Simulation summary

amorphous mixed oxide of indium, gallium and zinc in the atomic proportions 5:1:3, In atom (neighbours O at 2.12, 2.18, 2.19, 2.22, 2.29 and 2.54 Å; nearest metal Zn at 3.01 Å; 6.35 Å from the defect) at an O vacancy holding one H (charge 0; as H on metal; the missing O was bonded to 1 Ga and 2 Zn; nearest metals Zn at 1.6 Å, Zn at 2.0 Å, Ga at 2.3 Å, In at 3.1 Å and Ga at 3.4 Å)
functional: r²SCAN
remark: not checked against measurements; a learned potential made the glass; it may ionize in a larger cell; this method's Ga and In couplings were 30 to 70% too small in two measured radicals; the isotropic part lacks core polarization; this form is never the stable one in HSE06
isotropic ¹¹⁵In hyperfine coupling: 102 MHz
principal ¹¹⁵In hyperfine value (smallest in size): 100 MHz
principal ¹¹⁵In hyperfine value (middle in size): 100 MHz
principal ¹¹⁵In hyperfine value (largest in size): 106 MHz